Computed values

Task: estimate the r²SCAN result for the (111) surface of SmCu4Ag [F-43m].
Answer: r²SCAN adsorption energy of H<sub>2</sub>O -0.89 eV, r²SCAN adsorption energy of NH<sub>3</sub> -0.92 eV and E<sub>ads</sub>(H<sub>2</sub>O) − E<sub>ads</sub>(NH<sub>3</sub>) (r2SCAN) 0.032 eV

Task: estimate the r²SCAN result for tetragonal gadolinium cobalt silicide GdCoSi [P4/nmm, no. 129].
Answer: bulk modulus B 93 GPa

Task: estimate the r²SCAN result for triclinic lanthanum magnesium titanium oxide La<sub>4</sub>MgTi<sub>3</sub>O<sub>12</sub> [P-1, no. 2].
Answer: mass density 6.17 g/cm^3, E<sub>hull</sub> (compound itself excluded from the hull) -1 meV per atom, crystal binding energy relative to isolated atoms 6.82 eV atom⁻¹ and DOS at E<sub>F</sub> 0.15 per eV per atom

Q: What does r²SCAN give for orthorhombic yttrium platinum germanide YPtGe(101) [Pnma, no. 62]?
A: The vacuum work function is 3.1 eV.

Task: estimate the r²SCAN result for tetragonal hafnium tantalum nitride HfTa<sub>2</sub>N [P4/nmm, no. 129].
Answer: bulk modulus B 225 GPa

Q: What does r2SCAN+rVV10 give for orthorhombic strontium copper scandium telluride SrCuScTe<sub>3</sub> [Cmcm, no. 63]?
A: The cell volume per atom is 27 Å^3/atom.

Task: estimate the r2SCAN+U with independent particles and r2SCAN+U's gap, where absorption reaches 1 per μm result for inverse trirutile Cr<sub>2</sub>WO<sub>6</sub> [P4<sub>2</sub>/mnm, no. 136] (gap: own, wavelength: 589, thickness: 500) (remark: by direct transitions alone, 0.62 eV above the indirect gap).
Answer: absorption onset (α = 1 μm⁻¹) 2.40 eV

Q: What does r²SCAN give for monoclinic AgCuCdSiS<sub>4</sub>(230) [Pc, no. 7] (remark: perhaps lowered by a distortion)?
A: The surface formation energy is 0.4 J/m2.